Calculated properties

crystal, symmetry, system, theory, remark, result
elementary step CHC* → CH* + C* on the silicon-terminated (011) surface of PtSi (indexed with b < a < c), -, -, RPBE//rev-vdW-DF2, "the surface itself rearranges; only an estimate, as no saddle converged", Ea from the adsorbed reactant 2.90 eV
gaseous CH2C≡CH⁺, -, "singlet, cation of: propargyl radical", ωB97X-D3(BJ), -, net Hirshfeld charge on the CH₂ fragment 0.56 e; Hirshfeld partial atomic charge on the carbon without a bonded hydrogen neighbour 0.04 e; net Hirshfeld charge on the CH fragment 0.40 e
"CH4 adsorbed on diamond(100)-(2×1), with one H on each dimer atom", -, "coverage 0.99 per nm², intact", r2SCAN+rVV10, -, energy cost of deforming the surface to its adsorbed geometry 0.00 eV; adsorbate distortion energy 0.00 eV; adsorbate-surface interaction energy E_int at the adsorbed geometry -0.11 eV; nonlocal dispersion contribution to the adsorption energy -0.09 eV; ΔZPE of adsorption 0.02 eV; ω_max of the adsorbate (harmonic) 3146 cm⁻¹
"SiMe3(OEt) adsorbed on Si(100)-(2×1), with one H on each dimer atom", -, "coverage 0.85 × 10¹⁴ cm⁻², molecular state", ωB97M-V//r2SCAN+rVV10, not checked against measurements, "adsorption energy, defined as E(adsorbate/surface) − E(surface) − E(free adsorbate) -0.50 eV"
zinc-blende GaAs, F-43m, "B on Ga's site, neutral", HSE06, -, nearest-neighbor B–As distance (4 As atoms) 2.17 angstrom; B–As bond-stretching force constant (4 nearest As neighbours) 4.5 eV/Å²
amorphous indium gallium zinc oxide with an atomic ratio of In:Ga:Zn = 3:1:2, -, "In atom (bonded to 5 O; to 6 O without the defect; 2.29 Å from the defect) at an O vacancy (charge +2; the missing O was bonded to 4 In; nearest metals In at 2.0 Å, In at 2.3 Å, In at 2.4 Å, In at 2.4 Å and Ga at 3.3 Å)", LAK on r2SCAN geometries, "such values missed their lab check, which had only other elements; a learned potential made the glass; includes a lasting rearrangement of the glass", ¹¹⁵In NQCC (C_Q) 186 MHz
"TiO₂ (anatase, 8 f.u. cell, 4 Hf in place of Ti)", -, "single quasirandom supercell with P21 symmetry at zero stress, a ≤ b along the ideal anatase axes", PBEsol, the same calculation in PBEsol on the r2SCAN+rVV10 structure missed its lab check, high-frequency dielectric constant along a 5.35; b-axis optical permittivity 5.35; ε∞ along c 4.96
the gas-phase dissociation TaHCl2⁻ → TaHCl + Cl⁻, -, -, ωB97M-V//ωB97X-D3(BJ), not checked against measurements; a ground state's spin is unsure, dissociation energy D_0 2.81 eV
amorphous-phase InGaZnO₄, -, "O atom (neighbours Ga at 1.88 Å (which has 5 O), Zn at 2.10 Å (5 O), In at 2.14 Å (5 O), In at 2.35 Å (5 O); 2.62 Å from the defect) at an O vacancy (charge 0; the missing O was bonded to 3 In and 1 Zn; nearest metals Zn at 1.6 Å, In at 2.0 Å, In at 2.3 Å, In at 2.5 Å and Zn at 3.0 Å), broadening of 1 eV, energy axis shifted so the ZnO peak matches experiment", LAK with a full core hole on r2SCAN geometries, such values missed their lab check; a learned potential made the glass, O K-edge absorption onset at a cross section of 0.25 Mb 531.29 eV; O K-edge absorption centroid position in the 528–548 eV window 538.59 eV; O K-edge NEXAFS peak position (1st of 3) 534.5 eV; hν at the 2nd of 3 O K-edge absorption maxima 540.5 eV; position of the 3rd of 3 oxygen K-edge X-ray absorption peaks 544.8 eV
"GaN(0001), with NH2 on three in four of the top Ga atoms and NH3 on the rest", -, "band of the N-H stretch of hydrogen-bonded NH3 bonded to Ga (mixed with the N-H stretch of hydrogen-bonded NH2 bonded to Ga; the highest in wavenumber of 3 such; 3 modes per cell), 1.0 nm² cell", PBEsol, the slab has an unscreened polarization field, intensity-weighted harmonic frequency ΣI_iω_i/ΣI_i 3214 cm⁻¹
amorphous Al2O3 with 7.2 F per nm², -, "O atom (bonded to H and C, and to Al of the surface) of intact adsorbed MeOH, coverage 0.90 per nm²", HSE06 ΔSCF on r2SCAN+rVV10 geometries, "its lab check passed, but had no case like this; one small patch, and a learned potential made the glass; the surface is metastable, as it has a lower form", binding energy Eb of the oxygen 1s level with respect to the vacuum level of the surface without adsorbates (calibrated to one measured line) 541.46 eV; ΔEB(O 1s) relative to the substrate line 3.74 eV
the reaction Mo(N(CH3)2)2* → Mo(N(CH3)2)* + N(CH3)2* on Mo(110), -, -, RPBE//rev-vdW-DF2, this method puts whole depositions too far uphill, ΔE_rxn (species adsorbed separately) 0.60 eV